DFT results

hydrogen-terminated Si(001)-2×1 surface, reaction H* + H* → H2(g) (recombinative desorption) at the two atoms of one dimer (Si-H and Sn-H), slab model with a 2.36 nm² lateral cell; r²SCAN+rVV10 (remark: this method missed its lab check on barriers; a higher saddle may lie on the way; the surface rearranged as it relaxed); activation barrier: 1.86 eV; reverse barrier (from the adsorbed products): 0.43 eV
β-silicon nitride [P6₃/m, hexagonal], Liᵢ defect, defects of charge +1 at 1 × 10²⁰ cm⁻³, no scattering by free electrons or holes; PBEsol (partly with r²SCAN force constants) + T-matrix and Boltzmann transport (remark: the same calculation in r2SCAN missed its lab check on dopants that give free carriers; the defect's scattering is probably a little low; this method makes the pure crystal's conductivity far too high; rough, as an atom is too loosely held to be harmonic); mean phonon-defect scattering rate from the force-constant change alone (2 THz): 0.15 ns⁻¹; mean phonon-defect scattering rate from the force-constant change alone (3 THz): 0.85 ns⁻¹; mean phonon-defect scattering rate from the force-constant change alone (4 THz): 1.5 ns⁻¹; mean phonon-defect scattering rate from the force-constant change alone (6 THz): 18 ns⁻¹; mean phonon-defect scattering rate from the force-constant change alone (8 THz): 28 ns⁻¹; mean phonon-defect scattering rate from the force-constant change alone (12 THz): 29 ns⁻¹
the reaction Co(tmeda)Cl2* + Al(C2H5)3* → Co(tmeda)Cl* + Al(C2H5)3Cl* on Al/Co-terminated CoAl(110), tmeda: tetramethylethylenediamine; r²SCAN+rVV10//rev-vdW-DF2 (remark: this method puts whole depositions too far uphill; the energy of spin polarization is rev-vdW-DF2's; the slab's lower magnetic state isn't used); reaction energy (each species adsorbed separately): -0.89 eV
ruthenium (Ru) [P6₃/mmc, hexagonal], Te solute atom at an Ru lattice site near the I1 SF on (0001); DFT-r2SCAN (remark: not checked against measurements; the reference site may not be converged); segregation energy (on the site nearest the fault plane, negative if bound): -0.583 eV
α-cristobalite SiO₂(101) surface with 4.9 single silanol groups per nm², band of the antisymmetric deformation of CH3 bonded to O (2 modes per cell) at the reacting site after the step O-H* + Si(nPr)(OMe)3 → O-Si(nPr)(OMe)2* + MeOH, computational cell 1.6 nm² in area; r²SCAN+rVV10 (remark: such values missed their lab check in r2SCAN+rVV10; the product may have lower forms); harmonic wavenumber of the band's lowest mode: 1485 cm-1; harmonic wavenumber of the band's highest mode: 1496 cm-1
amorphous indium zinc oxide with an atomic In:Zn ratio of 1:3, O atom (bonded to 4 Zn; 2.76 Å from the defect) at an O vacancy holding two H (charge 0; as two H on metals; the missing O was bonded to 1 In and 3 Zn; nearest metals Zn at 1.9 Å, Zn at 2.1 Å, Zn at 2.2 Å, In at 2.3 Å and Zn at 3.0 Å); HSE06 on r²SCAN geometries (remark: such values missed their lab check; a learned potential made the glass); quadrupole coupling C_Q of ¹⁷O: -1.88 MHz
bare alpha-Al₂O₃ (0001), C atom (bonded to H, 2 C and Co; one of 5 alike) of intact adsorbed CoCp(CO)2, 0.73 nm⁻² coverage; PBEsol ΔSCF on r²SCAN+rVV10 geometries (remark: not checked against measurements); core-level C 1s binding-energy shift (relative to C bonded to H, 2 C and Co in gaseous CoCp(CO)2): -0.17 eV
Rh(211) (stepped surface) with Sb on one top-plane Rh site; rev-vdW-DF2; height of Sb above the clean surface's top atoms: 0.23 Å; displacement of Sb from the lattice site: 0.25 Å; distance from Sb to the nearest Rh: 2.73 Å; Bader charge of Sb: 0.41 e; largest displacement of a host atom: 0.07 Å
copper (100) surface, bare before adsorption, with 1.0 × 10¹⁴ Br atoms/cm² adsorbed, removal of one surface atom as CuBr(g), periodic surface cell, 1.01 nm² in area; rev-vdW-DF2//r²SCAN+rVV10 (remark: not checked against measurements; an upper bound); removal energy (at the easiest site found, with any ligands taken from the surface): 3.93 eV
In-Ga-Zn oxide (amorphous, 2:1:2 metal atomic ratio), Zn atom (neighbours O at 1.93, 1.97, 2.04 and 2.04 Å; nearest metal Zn at 2.97 Å; 3.81 Å from the defect) at an O vacancy (charge +2; the missing O was bonded to 2 Ga and 1 Zn; nearest metals Zn at 2.1 Å, Ga at 2.3 Å, Ga at 2.8 Å, Zn at 3.1 Å and In at 3.1 Å); DFT-r2SCAN (remark: such values missed their lab check; a learned potential made the glass); quadrupole coupling C_Q of ⁶⁷Zn: -18.3 MHz; field-gradient asymmetry η: 0.34
O vacancy near the interface of amorphous Al₂O₃ on bixbyite In₂O₃(001), 7.3 Å into the bixbyite In2O3 from interface 1, total charge 0, reaction: the O vacancy + H2 → 2 H on its cations; DFT-r2SCAN (remark: one path at one site in one model; an end point may not be fully relaxed; may include a change elsewhere in the stack; not checked against measurements); reverse barrier: 1.36 eV
monoclinic hafnium oxide [P2₁/c, monoclinic], W_Hf defect, charge +1, spin 1/2, about C1 symmetry, nucleus: Hf with 7 O at 2.03 to 2.24 Å, 3.3 Å from the atom with the most spin; r²SCAN on HSE06 geometries (remark: hardly checked against measurements for such a metal; the isotropic part lacks core polarization); isotropic ¹⁷⁷Hf hyperfine coupling a: 9.44 MHz; axial ¹⁷⁷Hf hyperfine coupling b (A∥ = a + 2b): 0.42 MHz